DFT results

Crystal  Functional  Remark  Result  experiment
film of Dy(10-10) [P6$_{3}$/mmc] on Ba$_{2}$ZrS$_{4}$(001) [I4/mmm]  r2SCAN+rVV10 with HSE06 band edges  this method failed a lab check: a barrier's change between two metals on one substrate; 4f levels left out  electron injection barrier -1.32 eV; hole injection barrier 2.68 eV  -
film of Mg(0001) [P6$_{3}$/mmc] on KYS$_{2}$(10-14) [R-3m], lattice match 3  r2SCAN+rVV10 with HSE06 band edges  this method failed a lab check: a barrier's change between two metals on one substrate  electron injection barrier 0.585 eV; hole injection barrier 2.67 eV  -
film of NiGe(101) [Pnma] on Ca$_{4}$P$_{2}$O(101) [I4/mmm]  r2SCAN+rVV10 with HSE06 band edges  this method failed a lab check: a barrier's change between two metals on one substrate  electron injection barrier 1.09 eV; hole injection barrier 0.941 eV  -
film of Al(111) [Fm-3m] on BiGaO$_{3}$(010) [Pcca]  r2SCAN+rVV10 with HSE06 band edges  this method failed a lab check: a barrier's change between two metals on one substrate  electron injection barrier 1.20 eV; hole injection barrier 1.74 eV  -
film of Ti$_{2}$AlC(0001) [P6$_{3}$/mmc] on MoO$_{3}$(100) [Pnma]  r2SCAN+rVV10 with HSE06 band edges  this method failed a lab check: a barrier's change between two metals on one substrate  electron injection barrier 0.185 eV; hole injection barrier 3.02 eV  -
P-3m1 PtTe2(0001) on P21/c GeS2(001)  r2SCAN+rVV10 with HSE06 band edges  this method failed a lab check: a barrier's change between two metals on one substrate  electron injection barrier 0.826 eV; hole injection barrier 2.63 eV  -
film of Pt(100) [Fm-3m] on GeS(100) [Pnma]  r2SCAN+rVV10 with HSE06 band edges  this method failed a lab check: a barrier's change between two metals on one substrate  electron injection barrier 0.728 eV; hole injection barrier 0.961 eV  -
α-cristobalite-structured SiO$_{2}$(001)–Ni(111) interface  r2SCAN+rVV10 with HSE06 band edges  -  electron injection barrier 3.40 eV  Ni on SiO2 (amorphous): Schottky barrier for electrons = 3.7 eV (film, thermal oxide on (100) Si, internal photoemission)
1L GaS on a TiC(100) electrode  r2SCAN+rVV10 with HSE06 band edges  this method failed a lab check: a barrier's change between two contacts, against spectra  electron injection barrier 0.695 eV; hole injection barrier 2.58 eV  -
TiO2-terminated BaTiO$_{3}$(001)–Pd(111) interface  r2SCAN+rVV10 with HSE06 band edges  -  electron injection barrier 0.499 eV  -
film of TaO$_{2}$(100) [P4$_{2}$/mnm] on LaBO$_{3}$(011) [Pnma], lattice match 2  r2SCAN+rVV10 with HSE06 band edges  this method failed a lab check: a barrier's change between two metals on one substrate  electron injection barrier 4.63 eV; hole injection barrier 2.10 eV  -
film of YB$_{6}$(110) [Pm-3m] on InGaAs$_{2}$(001) [P-4m2] [zincblende (100)], lattice match 4  r2SCAN+rVV10 with HSE06 band edges  this method failed a lab check: a barrier's change between two metals on one substrate  electron injection barrier 0.108 eV; hole injection barrier 0.451 eV  -
film of SrPd$_{5}$(10-10) [P6/mmm] on CaMg$_{2}$As$_{2}$(10-11) [P-3m1]  r2SCAN+rVV10 with HSE06 band edges  this method failed a lab check: a barrier's change between two metals on one substrate  electron injection barrier 0.998 eV; hole injection barrier 0.844 eV  -
film of VRh$_{3}$(100) [Pm-3m] on YOF(0001) [R-3m]  r2SCAN+rVV10 with HSE06 band edges  this method failed a lab check: a barrier's change between two metals on one substrate  electron injection barrier 2.47 eV; hole injection barrier 4.19 eV  -
P63/mmc Zr(0001) on I-42d AgInSe2(110)  r2SCAN+rVV10 with HSE06 band edges  this method failed a lab check: a barrier's change between two metals on one substrate  electron injection barrier -0.309 eV; hole injection barrier 1.19 eV  -
film of Al(100) [Fm-3m] on ThOTe(001) [P4/nmm]  r2SCAN+rVV10 with HSE06 band edges  this method failed a lab check: a barrier's change between two metals on one substrate  electron injection barrier -0.189 eV; hole injection barrier 0.730 eV  -
film of TaB(010) [Cmcm] on CaO(100) [Fm-3m], lattice match 2  r2SCAN+rVV10 with HSE06 band edges  this method failed a lab check: a barrier's change between two metals on one substrate  electron injection barrier 2.51 eV; hole injection barrier 2.81 eV  -
film of HfB$_{12}$(110) [Fm-3m] on TeO$_{3}$(01-12) [R-3c]  r2SCAN+rVV10 with HSE06 band edges  this method failed a lab check: a barrier's change between two metals on one substrate  electron injection barrier -0.159 eV; hole injection barrier 3.31 eV  -
film of Ag(110) [Fm-3m] on SiO$_{2}$(01-11) [P3$_{2}$21]  r2SCAN+rVV10 with HSE06 band edges  this method failed a lab check: a barrier's change between two metals on one substrate  electron injection barrier 4.03 eV; hole injection barrier 3.83 eV  Ag on SiO2 (amorphous): Schottky barrier for electrons = 4.2 eV (film, relative to Al barrier set at 3.2 eV, MOS flat-band voltage)
film of Fe(110) [Im-3m] on AlGaAs$_{2}$(100) [P-4m2] [zincblende (110)]  r2SCAN+rVV10 with HSE06 band edges  this method failed a lab check: a barrier's change between two metals on one substrate  electron injection barrier 0.736 eV; hole injection barrier 1.01 eV  -
film of TaO$_{2}$(100) [P4$_{2}$/mnm] on SnSe(111) [Cmcm]  r2SCAN+rVV10 with HSE06 band edges  this method failed a lab check: a barrier's change between two metals on one substrate  electron injection barrier -0.191 eV; hole injection barrier 0.681 eV  -
film of TbAs(100) [Fm-3m] on RbDyS$_{2}$(0001) [R-3m]  r2SCAN+rVV10 with HSE06 band edges  this method failed a lab check: a barrier's change between two metals on one substrate; 4f levels left out  electron injection barrier 2.86 eV; hole injection barrier 0.281 eV  -
a-Sc$_{0.8}$Zn$_{0.2}$O$_{1.4}$ deposited on 4H-SiC  r2SCAN with hybrid band edges  a learned potential made the glass; this method failed a lab check: barrier for electrons  conduction band offset E$_{c}$(insulator) − E$_{c}$(semiconductor) 0.344 eV  -
In(101) on ZrO2-ended BaZrO3(001) (cubic perovskite structure)  r2SCAN+rVV10 with HSE06 band edges  -  electron injection barrier 1.31 eV  -
film of Al(111) [Fm-3m] on Zn$_{2}$PN$_{3}$(100) [Cmc2$_{1}$]  r2SCAN+rVV10 with HSE06 band edges  this method failed a lab check: a barrier's change between two metals on one substrate  electron injection barrier 1.43 eV; hole injection barrier 2.78 eV  -
Im-3m Na(110) on F-43m CdSe(110)  r2SCAN+rVV10 with HSE06 band edges  this method failed a lab check: a barrier's change between two metals on one substrate  electron injection barrier 0.0146 eV; hole injection barrier 1.38 eV  -
P21/c MoO2(10-1) on Cmc21 Si2N2O(100)  r2SCAN+rVV10 with HSE06 band edges  this method failed a lab check: a barrier's change between two metals on one substrate  electron injection barrier 4.30 eV; hole injection barrier 2.35 eV  -
polar orthorhombic hafnia-structured ZrO$_{2}$(100)–Pd(111) interface  r2SCAN+rVV10 with HSE06 band edges  -  electron injection barrier 1.98 eV  -
Pb-terminated PbTiO$_{3}$(100)–Co(0001) interface  r2SCAN+rVV10 with HSE06 band edges  -  electron injection barrier 1.02 eV  -
film of NbB$_{2}$(0001) [P6/mmm] on La$_{2}$O$_{2}$Se(0001) [P-3m1]  r2SCAN+rVV10 with HSE06 band edges  this method failed a lab check: a barrier's change between two metals on one substrate  electron injection barrier 0.659 eV; hole injection barrier 2.60 eV  -
Fm-3m TaC(100) on F-43m AlSb(100)  r2SCAN+rVV10 with HSE06 band edges  this method failed a lab check: a barrier's change between two metals on one substrate  electron injection barrier 1.22 eV; hole injection barrier 0.336 eV  -
film of TiSi(110) [Pnma] on Cu$_{3}$TaS$_{4}$(100) [P-43m]  r2SCAN+rVV10 with HSE06 band edges  this method failed a lab check: a barrier's change between two metals on one substrate  electron injection barrier 1.13 eV; hole injection barrier 1.72 eV  -